tetragonal In4GaAs4Sb (space group I-4m2), +0.75% biaxial strain in the (001) plane
functional: PET-OMAD-S (machine-learned potential)
remark: without LO-TO splitting
highest phonon wavenumber at q = 0 (without LO–TO splitting): 228 cm-1

rhombohedral KAg2YCl6 (space group R-3)
functional: HSE06 hybrid DFT
mean atomic volume: 31 A^3/atom

tetragonal NaHg2AlS4 (space group I-42m)
functional: DFT (PBEsol)
remark: doubtful
mean clamped-ion dielectric constant: 6.710
zero-frequency electronic refractive index (directional average): 2.591

MgCd2S3 (space group P-3m1), -0.5% biaxial strain in the (0001) plane
functional: DFT (PBEsol)
total energy per atom referenced to zero strain: 0.535 meV atom⁻¹
average in-plane normal stress (+ tensile, − compressive): -0.727 GPa

Hg4SSeTe2 (space group I-42m), -1.2% uniaxial strain along [110]
functional: DFT (PBEsol)
mean atomic volume: 31 A^3/atom

rhombohedral Mg2Ga3AlO8 (space group R3m)
functional: DFT (PBEsol)
E_f: -2.4 eV/atom

Ca4Pd (space group Pm-3m)
functional: r2SCAN meta-GGA
frequency of the lowest Γ-point optical mode (negative values denote imaginary frequencies): 59.27 cm-1

orthorhombic SrLiIn4Pd2 (space group Immm)
functional: DFT (PBEsol)
elastic-constant Debye temperature T_D: 197.5 K

monoclinic LaY3Sb2Se2 (space group Pm), -1.5% biaxial strain in the (100) plane
functional: HSE06 hybrid DFT
mean atomic volume: 27 A^3/atom

orthorhombic Be2HgZnTe4 (space group Pmm2)
functional: PET-OMAD-S (machine-learned potential)
E_f: -0.3 eV/atom

AgZnInTe2Se (space group P1)
functional: PET-OMAD-S (machine-learned potential)
mean atomic volume: 29 A^3/atom

rhombohedral CsBiS2 (space group R3m)
functional: r2SCAN meta-GGA
mean atomic volume: 31 A^3/atom

monoclinic TaVGa2 (space group Pm)
functional: r2SCAN meta-GGA
crystal density: 10.06 g/cm³
mean NN distance: 2.488 Å
Ta–neighbour distance averaged over the 11 closest atoms: 2.823 Å
V–neighbour distance averaged over the 11 closest atoms: 2.818 Å

orthorhombic V3CN2 (space group Ima2)
functional: r2SCAN meta-GGA
EPC constant λ: 0.306
electronic mean free path at T = 300 K: 7.420 nm

rhombohedral CuGePTe (space group R3m)
functional: r2SCAN meta-GGA
frequency of the lowest Γ-point optical mode (negative values denote imaginary frequencies): 54.72 cm-1

Nb2GaC MAX phase
functional: HISS
DOS within ~0.2 eV of E_F: 0.325 states/eV per atom